Q: What does r2SCAN+D4 give for Ba2SiSSe3 (#11)?
A: The E_f is -1.8 eV/atom.